Simulation summary

Within r²SCAN+rVV10//PBE0-D3(BJ), the gas-phase reaction AlH(CH3)Cl → Al(CH3) + HCl (remark: the same calculation in ωB97M-V missed its lab check) is found to have a molar reaction enthalpy at 298 K of 293.8 kJ mol⁻¹.
Within ωB97M-V//PBE0-D3(BJ), the gas-phase reaction Cu(hfac)(vtms) + NH3 → Cu(NH2)(vtms) + Hhfac (hfac: hexafluoroacetylacetonato, vtms: vinyltrimethylsilane) (remark: not checked against measurements) is found to have an enthalpy change of the reaction at 298 K of 151.3 kJ mol⁻¹, a Gibbs free energy of reaction at 298 K and 1 bar of 136 kJ mol⁻¹, a Gibbs free energy of reaction at 500 K and 1 bar of 124 kJ mol⁻¹ and a Gibbs free energy of reaction at 700 K and 1 bar of 110 kJ mol⁻¹.
Within rev-vdW-DF2//PBE0-D3(BJ), the gas-phase reaction Ru(EtCp)(dmpd) → Ru(EtCp) + dmpd (dmpd: 2,4-dimethylpentadienyl) (remark: not checked against measurements) is found to have a molar reaction enthalpy at 298 K of 508.4 kJ mol⁻¹.
Within PW6B95-D3(BJ)//ωB97X-D3(BJ), the gas-phase silylation SiHCl3 + SiH2Cl2 → SiHCl2SiHCl2 + HCl (remark: not checked against measurements) is found to have a ΔH of reaction at 298 K of 96.8 kJ mol⁻¹.
MoO2F2 + CH3OH → MoO2(CH3O)F + HF (gas-phase protonolysis) was studied in ωB97M-V//ωB97X-D3(BJ) (remark: this method missed its lab check on transition metals' reaction enthalpies), where its ΔH of reaction at 298 K equals 6.4 kJ mol⁻¹, its ΔG of reaction at 100 °C and 1 bar equals 9.1 kJ mol⁻¹, its ΔG of reaction at 200 °C and 1 bar equals 10.3 kJ mol⁻¹, its ΔG of reaction at 300 °C and 1 bar equals 11.5 kJ mol⁻¹ and its ΔG of reaction at 400 °C and 1 bar equals 12.7 kJ mol⁻¹.
Within CCSD(T)//PBE0-D3(BJ), the gas-phase reaction SiBr(CH3)3 → Si(CH2)(CH3)2 + HBr (remark: not checked against measurements) is found to have a molar reaction enthalpy at 298 K of 318.3 kJ mol⁻¹.
Within CCSD(T)//PBE0-D3(BJ), the gas-phase reaction HfF4 + H2S → HfF3(SH) + HF (remark: not checked against measurements) is found to have an enthalpy change of the reaction at 298 K of 94.0 kJ mol⁻¹.
Within ωB97M-V//ωB97X-D3(BJ), the gas-phase reaction WF6 + SiH(OSiH3)3 → W(Si(OSiH3)3)F5 + HF (second reactant: a molecular model of a hydride; surface modeled: silica) (remark: not checked against measurements) is found to have a ΔH of reaction at 298 K of 146.8 kJ mol⁻¹, a ΔG of reaction at 100 °C and 1 bar of 152.4 kJ mol⁻¹, a ΔG of reaction at 200 °C and 1 bar of 154.2 kJ mol⁻¹, a ΔG of reaction at 300 °C and 1 bar of 155.8 kJ mol⁻¹ and a ΔG of reaction at 400 °C and 1 bar of 157.4 kJ mol⁻¹.
the gas-phase oxygen transfer MoCp2 + N2O → MoOCp2 + N2 was studied in ωB97M-V//ωB97X-D3(BJ) (remark: this method missed its lab check on transition metals' reaction enthalpies), where its ΔH of reaction at 298 K equals -352.6 kJ mol⁻¹, its ΔG of reaction at 100 °C and 1 bar equals -347.0 kJ mol⁻¹, its ΔG of reaction at 200 °C and 1 bar equals -346.1 kJ mol⁻¹, its ΔG of reaction at 300 °C and 1 bar equals -345.3 kJ mol⁻¹ and its ΔG of reaction at 400 °C and 1 bar equals -344.7 kJ mol⁻¹.
the gas-phase protolysis Pt(MeCp)(CH3)3 + HCOOH → Pt(HCOO)(CH3)3 + MeCpH (MeCpH: 1-methylcyclopentadiene) was studied in PBE0-D3(BJ)//ωB97X-D3(BJ) (remark: the same calculation in ωB97M-V missed its lab check on transition metals' reaction enthalpies), where its ΔH of reaction at 298 K equals 53.7 kJ mol⁻¹.
the gas-phase reaction BiH2(NCO) → BiH + HNCO was studied in PBE0-D3(BJ) (remark: not checked against measurements; spin-orbit coupling is treated only roughly), where its enthalpy change of the reaction at 298 K equals 22.1 kJ mol⁻¹ and its reaction entropy at 298 K and 1 bar equals 123 J/(mol K).
Within rev-vdW-DF2//PBE0-D3(BJ), the gas-phase reaction SiCl3OC(CH3)(CHC(CH3)(O)) → SiCl3OC(CH3)(CHCO) + CH3 (remark: not checked against measurements) is found to have a molar reaction enthalpy at 298 K of 367.2 kJ mol⁻¹.
Within r²SCAN-D4//ωB97X-D3(BJ), the gas-phase protolysis Mo(N(CH3)2)4 + CH3OH → Mo(N(CH3)2)3(CH3O) + HN(CH3)2 (remark: the same calculation in ωB97M-V missed its lab check on transition metals' reaction enthalpies) is found to have a ΔH of reaction at 298 K of -18.5 kJ mol⁻¹.
Within ωB97M-V//PBE0-D3(BJ), the gas-phase reaction cyclo[CH(CH2CH3)CH2CH2CH2CH2CH2] → cyclo[C(CHCH3)CH2CH2CH2CH2CH2] + H2 (remark: not checked against measurements) is found to have a molar reaction enthalpy at 298 K of 119.8 kJ mol⁻¹.
Within ωB97M-V//PBE0-D3(BJ), the gas-phase reaction Ti(NEt2)4 + H2O → Ti(NEt2)3(OH) + HNEt2 (remark: not checked against measurements) is found to have an enthalpy change of the reaction at 298 K of -64.1 kJ mol⁻¹, a Gibbs free energy of reaction at 298 K and 1 bar of -79 kJ mol⁻¹, a Gibbs free energy of reaction at 500 K and 1 bar of -91 kJ mol⁻¹ and a Gibbs free energy of reaction at 700 K and 1 bar of -101 kJ mol⁻¹.
Within PBE0-D3(BJ), the gas-phase reaction Si(vinyl)F3 → SiHF3 + C2H2 (remark: not checked against measurements) is found to have an enthalpy change of the reaction at 298 K of 209.5 kJ mol⁻¹ and a reaction entropy at 298 K and 1 bar of 136 J/(mol K).